PBE run on alpha-cristobalite SiO2 (P41212), (001) surface, 8.9 Å film finished: γ_surf = 1.9 J/m² [lab value: SiO2 (amorphous): mean surface energy 0.259 J/m² (296 K, surface in air, HF solution calorimetry)]
PBEsol run on GaInPt (F-43m, No. 216) finished: density of electronic states g(E) within roughly 0.4 eV on either side of the Fermi level = 0.434 states/eV per atom
PBEsol run on CNTaTi (R3m, No. 160), F_C center, sublattice concentration 1/7 finished: density of electronic states g(E) within roughly 0.4 eV on either side of the Fermi level = 0.359 states/eV per atom
PBEsol run on Cd4Mg2STe5 (Cm, No. 8) (remark: doubtful: it relaxed to a cell whose proportions differ from the given one's by over 8%) finished: electron effective mass m* = 0.11 m0
PBEsol run on delafossite CuLaO2 finished: formation enthalpy = -2.3 eV per atom
GFN1-xTB (tight binding) run on CGeSi2 (P-4m2, No. 115) (remark: doubtful: the cell and its end members may not have kept one structure) finished: mixing energy relative to SiC and SiGe in the F-43m structure = 196.2 meV/atom
LDA run on S2Se3Ta2 (C2/m, No. 12) (remark: doubtful: it includes the strain energy of another functional's geometry) finished: mixing energy relative to Ta2S5 and Ta2Se5 in the C2/m structure = 15.94 meV/atom
PBEsol run on GeN4SiSn (Pm, No. 6) finished: B0 = 142 GPa
Stillinger-Weber (force field) run on ordered ZnSe0.5Te0.5 (P3m1, No. 156) finished: min. optical phonon freq. at Γ (imag. as negative) = 76.20 cm-1
CHGNet 0.3.0 (machine-learned potential) run on L10 CuNi finished: ΔE_mix vs. Fm-3m Ni and Fm-3m Cu = 10.59 meV/atom
HSE06@PBE run on AlSiGeTaO8 (I-4m2) finished: calculated band gap = 5.8 eV
PBEsol run on InN3Sc2, film with its surfaces parallel to the (001) planes, parent-cubic {110} orientation, with a thickness of about 10 Å finished: VBM depth below vacuum = 3.8 eV
PBE run on Hf3ZrO8 (Immm), (010) surface, 6.9 Å film finished: calculated Eg^dir = 3.983 eV
PBEsol run on FePt, film with its surfaces parallel to the (110) planes, ≈8-Å-thick layer finished: lattice parameter a = 3.732 Å, lattice constant b = 3.804 Å, avg. NN distance rNN = 2.605 Å, distance between the outermost atomic planes = 5.617 Å
AM05 run on MnP-type platinum monogermanide, (001) facet, film 9.1 angstroms in thickness (remark: doubtful: it includes the strain energy of another functional's geometry) finished: γ_surf = 1.5 J/m²
PBEsol run on HfTiO4 (Pmn21), Cl substituting for O (site 1 of 4), 1 in 16 finished: net μ_spin per cell = 0.999 μB, largest local magnetic moment (spin contribution) = 0.289 μB